Crystal & Space group & System & Functional & Remark & Result \\
\hline
CuLaOTe & P4/nmm & gap: HSE06, wavelength: 589, thickness: 500 & r2SCAN with spin-orbit coupling, by independent particles and with the shift to HSE06's gap, where absorption reaches 1 per μm & - & photon energy at α = 1 × 10⁴ cm⁻¹ including spin-orbit coupling (SOC) 2.28 eV \\
(211)-oriented GaInMgO$_{4}$ surface & P4$_{1}$22 & - & r2SCAN & may be polar & surface energy γ 1.6 J m-2 \\
SnGa$_{2}$Te & I$\bar{4}$2d & - & r2SCAN with spin-orbit coupling & - & signed inversion gap at the r2SCAN level (positive if normal, negative if inverted) 0.21 eV \\
thortveitite-type Lu$_{2}$Si$_{2}$O$_{7}$ & - & - & r2SCANh & without LO-TO splitting & ω$_{max}$(Γ) 1117 cm^-1 \\
Dy$_{2}$CaS$_{4}$ & I$\bar{4}$2d & - & HSE06, of the electrons alone, at long wavelengths & - & birefringence 0.003; refractive index 2.562 \\
Pa2Pt & Fmmm & (011) surface & r2SCAN & - & WF 3.2 eV \\
In$_{2}$CdS$_{4}$ & Fd$\bar{3}$m & - & HSE06 & - & minimum vertical separation between the two lowest conduction bands near the CBM (HSE06, up to 5 eV) 0.54 eV \\
Hf$_{3}$MgN$_{4}$ & Pm$\bar{3}$m & - & Eliashberg theory (on r2SCAN's linear response, with PBEsol's spin-orbit correction) & - & Sommerfeld constant from r2SCAN with any spin-orbit coupling correction included 4.12 mJ/(mol K²); r2SCAN superconducting critical temperature from the anisotropic Eliashberg equations with any spin–orbit coupling (SOC) correction applied 2.5 K; EPC constant λ 0.52; T$_{c}$ (isotropic Migdal–Eliashberg) 2.5 K; intrinsic London penetration depth from r²SCAN, with any correction for spin-orbit coupling 36 nm; intrinsic coherence length ξ$_{0}$ (r²SCAN, SOC-corrected where applicable) 426 nm \\
Cd2ZnTe3 & Cc & - & DD-RSH-CAM with spin-orbit coupling & - & calculated E$_{g}$^dir − E$_{g}$ (DD-RSH-CAM) 0.00 eV \\
FeB-type HfSi & - & - & r2SCAN & - & intermediate principal plasma energy normalized to the largest 0.95; flat-surface absorptance averaged over the solar spectrum 45 %; visible light transmission (VLT) at 10 nm film thickness 26 %; negative of the ratio of the real to the imaginary part of the permittivity at 250 nm 0.00; 250 nm reflectivity 47 %; polarization-dependent reflectance difference (250 nm) 2 points \\
(011)-oriented Zn$_{2}$BaO$_{3}$ surface & Immm & - & PBEsol & - & ionisation energy 3.3 eV \\
PtZrGe & Pnma & - & r2SCAN & - & shear modulus G 89 GPa; modulus of elasticity in tension 229 GPa \\
SiTeS & P$\bar{1}$ & temperature: 600, bands: hse06, carriers: holes, doping: 19 & phonons at Γ and the response to a field (r2SCAN) & - & zero-frequency dielectric constant ε(0) given to AMSET 6.0; effective polar-mode energy E$_{po}$ 55 meV \\
MgSe$_{2}$O$_{5}$ & Pbcn & - & r2SCAN & - & net magnetic moment μ 0.0 Bohr magnetons per atom \\
perovskite ZnGeO$_{3}$ & Pnma & - & r2SCAN+rVV10 & - & bulk elastic modulus 238 GPa \\
InY$_{3}$O$_{6}$ & Cmc2$_{1}$ & temperature: 300 & HSE06 & - & lattice part of the thermal conductivity parallel to c at 300 K (Boltzmann transport theory, HSE06 hybrid DFT) 4.89 W/m-K \\